Computed values

We ran harmonic transition-state theory on rev-vdW-DF2 on the reaction Ti(N(CH3)2)2(Cp)* → Ti(N(CH3)2)2* + (Cp)* on N/Ti-terminated TiN(100) (remark: this method missed its lab check on barriers; DFT didn't follow the whole path) and found that its log10(k1/s⁻¹), forward step, T = 200 °C is 2.5, its log10(k1/s⁻¹), forward step, T = 300 °C is 4.6, its log10(k1/s⁻¹), forward step, T = 400 °C is 6.0 and its log10 of the backward rate constant in site⁻¹ s⁻¹ at 300 °C and unit coverages is 9.6. When a Zn atom (bonded to 4 O; 3.43 Å from the defect) at an O vacancy (charge 0; the missing O was bonded to 3 In and 1 Ga; nearest metals In at 1.8 Å, In at 2.0 Å, In at 2.2 Å, Ga at 2.4 Å and Ga at 3.3 Å) in amorphous InGaZnO4 is calculated with HSE06 on r²SCAN geometries (remark: such values missed their lab check; a learned potential made the glass), the ⁶⁷Zn quadrupole coupling constant (C_Q) is -22.3 MHz.